Calculated properties

hexagonal-diamond Ge in P63/mmc, -0.5% uniaxial strain along [11-20]
functional: PET-MAD-S 1.6 (machine-learned potential)
lowest zone-center optical phonon frequency (negative if imaginary): 60.76 cm^-1

chalcopyrite silver indium selenide
functional: LDA
lowest zone-center optical phonon frequency (negative if imaginary): 14.16 cm^-1

β-Sn3N4 in P63/m
functional: MACE-MPA-0 (machine-learned potential)
lowest zone-center optical phonon frequency (negative if imaginary): -47.20 cm^-1

Cs2FI in R-3m
functional: vdW-DF-cx
lowest zone-center optical phonon frequency (negative if imaginary): 48.57 cm^-1

HfSnS2Se2 in P3m1, uniaxially strained by -2.25% along [11-20], zero transverse strain
functional: SevenNet-l3i5+D3(BJ) (machine-learned potential)
lowest zone-center optical phonon frequency (negative if imaginary): 20.36 cm^-1

germanium nitride (Ge3N4) in I-43d
functional: revPBE+D3(BJ)
lowest zone-center optical phonon frequency (negative if imaginary): 135.1 cm^-1

tin carbide (SnC) in P63mc
functional: PBE
lowest zone-center optical phonon frequency (negative if imaginary): 56.26 cm^-1

InGaAs2 in P3m1
functional: PET-OMat-S+D3(BJ) (machine-learned potential)
lowest zone-center optical phonon frequency (negative if imaginary): 40.08 cm^-1

2H-aluminum phosphide, pressurized to 4 GPa
functional: PBEsol
lowest zone-center optical phonon frequency (negative if imaginary): 89.35 cm^-1
mean electronic dielectric constant ε∞: 8.395
n∞ (orientational average): 2.897
birefringence Δn (ne − no): 0.067
experiment: AlP (F-43m) at ambient pressure: electronic permittivity = 7.54, refractive index = 3.027

SrZrRu2Si2 in P4mm
functional: MACE-MPA-0 (machine-learned potential)
lowest zone-center optical phonon frequency (negative if imaginary): 104.8 cm^-1

silicon (Si) in C2/m, +2.4% uniaxial deformation along [100]
functional: GFN1-xTB (tight binding)
lowest zone-center optical phonon frequency (negative if imaginary): 89.99 cm^-1

Ga2TeS in P-6m2, +1.5% equibiaxial strain in (0001)
functional: PBE+D3(BJ)
remark: doubtful: differences from other cells or methods may come from unequal k-meshes, smearings or other settings
lowest zone-center optical phonon frequency (negative if imaginary): 22.41 cm^-1

Al2NP in R3m, (0001) in-plane biaxial strain of +3%, no out-of-plane cell relaxation
functional: LDA
lowest zone-center optical phonon frequency (negative if imaginary): 152.7 cm^-1

SnCdTeSe in C2
functional: PET-OMAD-S (machine-learned potential)
lowest zone-center optical phonon frequency (negative if imaginary): 31.69 cm^-1

In3PSb2 in I-4m2, +0.5% biaxial strain in the (001) plane
functional: PBE+D3(BJ)
lowest zone-center optical phonon frequency (negative if imaginary): 34.03 cm^-1

CdZnBr2I2 in Pmm2
functional: PET-OMAD-S+D3(BJ) (machine-learned potential)
lowest zone-center optical phonon frequency (negative if imaginary): 23.62 cm^-1

GaAl3N4 in P-43m, +1% equibiaxial strain in (001)
functional: PBE
lowest zone-center optical phonon frequency (negative if imaginary): 240.5 cm^-1
mean electronic dielectric constant ε∞: 4.943

MgCd2Se3 in I-4m2
functional: PBE
lowest zone-center optical phonon frequency (negative if imaginary): 41.13 cm^-1

BaSrBiCl in P4/mmm
functional: PBEsol
lowest zone-center optical phonon frequency (negative if imaginary): 11.52 cm^-1

wurtzite gallium antimonide in P63mc
functional: PET-OMat-S (machine-learned potential)
lowest zone-center optical phonon frequency (negative if imaginary): 39.84 cm^-1

Hg2SSe in P-4m2
functional: PET-OMAD-S (machine-learned potential)
lowest zone-center optical phonon frequency (negative if imaginary): 17.50 cm^-1

Y2CO in R-3m
functional: PBEsol
lowest zone-center optical phonon frequency (negative if imaginary): 129.6 cm^-1

LiInF4 in R-3m
functional: PBE
lowest zone-center optical phonon frequency (negative if imaginary): -156.8 cm^-1

GaAlPN in Pmm2
functional: PET-OMat-S (machine-learned potential)
lowest zone-center optical phonon frequency (negative if imaginary): 150.5 cm^-1

hcp Ir in P63/mmc, at 15 GPa
functional: LDA
lowest zone-center optical phonon frequency (negative if imaginary): 138.0 cm^-1

Si3C in P-4m2, +2.4% biaxial strain in the (001) plane
functional: Tersoff (force field)
lowest zone-center optical phonon frequency (negative if imaginary): 332.4 cm^-1

AgPtCu in P3m1
functional: PET-OMat-S (machine-learned potential)
lowest zone-center optical phonon frequency (negative if imaginary): 65.01 cm^-1

AlCu in P-6m2, +0.8% equibiaxial strain in (0001)
functional: LDA
lowest zone-center optical phonon frequency (negative if imaginary): 182.2 cm^-1

Ge3Si in P-4m2, -3% biaxial strain in the (100) plane
functional: rVV10
lowest zone-center optical phonon frequency (negative if imaginary): 77.55 cm^-1

HfNbTi2O8 in Cmm2
functional: SevenNet-0 (machine-learned potential)
lowest zone-center optical phonon frequency (negative if imaginary): 74.54 cm^-1

Al4P3As in R3m, applied [1-100]–[0001] shear of +6.75%
functional: PBE
lowest zone-center optical phonon frequency (negative if imaginary): 65.79 cm^-1
mean electronic dielectric constant ε∞: 8.540
n∞ (orientational average): 2.922

SbAsNb2O8 in P1
functional: PET-OMat-S (machine-learned potential)
lowest zone-center optical phonon frequency (negative if imaginary): 88.61 cm^-1